Calculated properties

- NaBa4P3O in I4/mcm: r2SCAN+rVV10 average volume per atom 28 A^3/atom
- cubic GaFeV2 in F-43m: DFT (r2SCAN) average volume per atom 13 A^3/atom
- monoclinic PuCa2Na3O6 in C2/m: r2SCAN+U average volume per atom 14 A^3/atom
- monoclinic RhCuSe2 in P21/m: DFT (r2SCAN) average volume per atom 21 A^3/atom
- orthorhombic Au2Pd3B in Immm: DFT (r2SCAN) average volume per atom 15 A^3/atom
- monoclinic TlFrF2 in C2/m: DFT (r2SCAN) average volume per atom 27 A^3/atom
- monoclinic PdYBaSe3 in P21/m: r2SCAN+rVV10 average volume per atom 27 A^3/atom
- orthorhombic Bi3Nb12Ta in Pmmm: DFT (r2SCAN) average volume per atom 19 A^3/atom